TiLiKF6 in P312 was studied in DFT (r2SCAN), where its lattice vibrational free energy at 50 K equals 52 meV per atom, its lattice vibrational free energy at 100 K equals 49 meV per atom, its lattice vibrational free energy at 200 K equals 36 meV per atom, its lattice vibrational free energy at 298 K equals 13 meV per atom, its lattice vibrational free energy at 600 K equals -94 meV per atom and its lattice vibrational free energy at 1000 K equals -293 meV per atom.